Simulation summary

## 4H-SiC [P63mc, #186], nearest-neighbor Va(C)–Va(Si) pair, 4H polytype, charge -3, spin 1/2, on the hexagonal site of C and the quasi-cubic site of Si, about Cs symmetry, nucleus: Si with 4 C at 1.88 Å, 3.06 Å from the atom with the most spin, mean of 2 alike
r²SCAN on HSE06 geometries results
net spin on the atom (in its Voronoi cell): 0.018 electrons

## diamond cubic Si [Fd-3m], interstitial Fe next to interstitial H, charge +1, spin 1, about Cs symmetry, nucleus: Fe with 9 Si at 2.30 to 2.83 Å, part of the defect and with the most spin
r²SCAN on HSE06 geometries results
net spin on the atom (in its Voronoi cell): 2.102 electrons

## monoclinic HfO2 [P21/c, #14], Cu(i) center, charge +2, spin 1/2, about Ci symmetry, nucleus: Hf with 7 O at 2.02 to 2.29 Å, 3.29 Å from the atom with the most spin, mean of 2 alike
PBEsol on HSE06 geometries results
net spin on the atom (in its Voronoi cell): 0.001 electrons